Calculated properties

formula	symmetry	functional	surface energy γ [J m-2]
Sc2TiN3(110) slab	I4/mmm	r²SCAN+rVV10	1.57